formula, space group, theory, remark, result
BaMg4Ga2, Cmmm, r²SCAN, -, calculated band-gap energy 0.00 eV
In2Ba4O, I41/amd, r²SCAN, -, Ba–O nearest-neighbor distance 2.68 Å; shortest In–In distance 3.58 Å
Al3NiLa3Si2, P-62m, r²SCAN, "metallic, and in good metals electrons carry most of the heat", B/G ratio 2.06; longitudinal wave speed c_L 4.91 km/s; shear wave velocity 2.66 km/s; mean sound speed 2.97 km/s; Debye temperature 317 K; lower limit of lattice thermal conductivity 0.73 W m⁻¹ K⁻¹
AgMn2Ti3, P4/mmm, r²SCAN, -, net magnetization 0.00 μB/atom
TlAu5K3, Imma, r²SCAN, -, Au–Tl nearest-neighbor distance 2.75 Å; shortest Au–Au distance 2.79 Å; K–Au nearest-neighbor distance 3.33 Å
C12H10N2O, Pc, r2SCAN+rVV10, -, elastic stiffness constant C11 20.2 GPa; elastic stiffness constant C12 9.6 GPa; elastic stiffness constant C13 7.4 GPa; elastic stiffness constant C22 19.4 GPa; elastic stiffness constant C23 12.5 GPa; elastic stiffness constant C33 16.4 GPa
Ir13Ni3, Amm2, r²SCAN, -, Bader partial charge averaged over Ni sites 0.34 e; Bader partial charge averaged over Ir sites -0.08 e
SnPt2La2, P4/mbm, r²SCAN, -, La-5d N(E_F) per eV per La atom 0.50; La-4f N(E_F) per eV per La atom 0.071; Pt-5d N(E_F) per eV per Pt atom 0.13; Sn-5s N(E_F) per eV per Sn atom 0.032; Sn-5p N(E_F) per eV per Sn atom 0.44
InY3N2, P63/mmc, r²SCAN, -, electric field gradient (EFG) V_zz at indium nuclei -32.0 ×10²¹ V/m²; (V_xx − V_yy)/V_zz at the In site 0.00; In quadrupolar coupling constant C_Q (absolute value) 597 MHz; highest NQR transition frequency for In 99.5 MHz; electric field gradient (EFG) V_zz at nitrogen nuclei 0.31 ×10²¹ V/m²; (V_xx − V_yy)/V_zz at the N site 0.00
AlRh3Ca2, R-3m, r²SCAN, "metallic, and in good metals electrons carry most of the heat", electronic contribution to the thermal conductivity at room temperature (Wiedemann–Franz law) 28 W m⁻¹ K⁻¹; B/G ratio 2.48; longitudinal wave speed c_L 5.22 km/s; shear wave velocity 2.67 km/s; mean sound speed 2.99 km/s; Debye temperature 342 K; lower limit of lattice thermal conductivity 0.86 W m⁻¹ K⁻¹
Al5RuCo4, P4/mmm, r²SCAN, -, Co-3d N(E_F) per eV per Co atom 0.27; Ru-4d N(E_F) per eV per Ru atom 0.60; Al-3p N(E_F) per eV per Al atom 0.095
CeZnSbN, P4/nmm, r²SCAN, -, electron effective mass 6.50 mₑ
CaCuMg14O16, Pmmm, r2SCAN+U, -, Bader partial charge averaged over Ca sites 1.48 e; Bader partial charge averaged over Cu sites 1.16 e; Bader partial charge averaged over Mg sites 1.74 e; Bader partial charge averaged over O sites -1.69 e
LaGa, Pm-3m, r²SCAN, -, absorption cross section per unit volume of a small sphere in water from 400 to 700 nm 16 μm²/μm³; absorption cross section per unit volume of a small sphere in water from 700 to 1350 nm 3.2 μm²/μm³
RbTlAg2Cl6, R3, r2SCAN with spin–orbit coupling, -, spin splitting ΔE_VB 30 meV; conduction-electron spin splitting 0.00 meV
SnPd3Mg3, Cmmm, r²SCAN, -, unscreened Drude plasma frequency ħω_p 5.02 eV; minimum Drude plasma frequency over polarization directions 3.96 eV; ħω of the lowest plasmon 12.02 eV; LSPR quality factor −ε′/ε″ (λ = 633 nm) 1.2; solar energy absorption of an opaque layer 31 %; visible transmittance T_vis at a film thickness of 10 nm 49 %